clean (001)-oriented monoclinic HfO2 surface, Hf atom (bonded to 3 N and 5 C, and to 2 O of the surface) of intact adsorbed HfCp(NMe2)3, areal coverage of 0.95 per square nanometer by PBEsol ΔSCF on r²SCAN+rVV10 geometries (remark: its lab check passed, but had no case like this; the surface is metastable, as it has a lower form; partly dissociated, with a bond stretched by over 18%; its calibration, in a metal, may not carry over; a bond of the surface opens; less sure for a transition metal in a compound) => core-level Hf 4f7/2 binding energy (from the vacuum level of the adsorbate-free surface, calibrated to one measured line) 21.05 eV